First-principles data

We ran DFT (PBEsol) on SrCaPbTiO6 in I-4, no. 82 (-2.25% (001) biaxial strain, out-of-plane dimension fixed) and found that its nearest-neighbor distance averaged over all atoms is 2.053 Å, its minimum distance from Ti to its nearest neighbors is 1.919 Å and its longest Ti bond length in the first coordination shell is 1.948 Å. When a 2D sheet of ScGe2SbS5 (ε = +2% along the shortest lattice translation, zero transverse strain) is calculated with DFT (PBE), the nearest-neighbor distance averaged over all atoms is 2.575 Å, the thickness between the outermost atoms is 12.39 Å, the minimum distance from Ge to its nearest neighbors is 2.568 Å and the longest Ge bond length in the first coordination shell is 2.921 Å. When ordered Zr3Si0.5Ge0.5O8 in C2, no. 5 (keeping the Zr6TiGeO16 lattice) is calculated with DFT (PBE), the nearest-neighbor distance averaged over all atoms is 1.935 Å and the mean bond length between the Si site and its 4 nearest neighbours is 1.684 Å. We ran DFT (PBE) on CdHgSe2 in P-4m2 (-4.5% biaxial strain in the (001) plane, other dimensions held) and found that its nearest-neighbor distance averaged over all atoms is 2.614 Å, its minimum distance from Se to its nearest neighbors is 2.608 Å and its longest Se bond length in the first coordination shell is 2.632 Å.